PBE gives aluminum gallium antimonide (AlGaSb2) (No. 156) a theoretical band-gap energy of 0.20 eV.

LDA gives Co2GeSi (No. 14) (remark: doubtful) a density of states within about 0.4 eV of the Fermi energy of 0.661 states/eV per atom.

PET-OMAD-S (machine-learned potential) gives SiGe (No. 6) (-1% equibiaxial strain in (001)) a strain-induced change in total energy of 2.339 meV per atom and a ⟨σ∥⟩ (tension positive) of -1.793 GPa.

r2SCAN predicts that SnSi3O8 (No. 25) has a mh* (harmonic average over directions) of 1.433 m_e.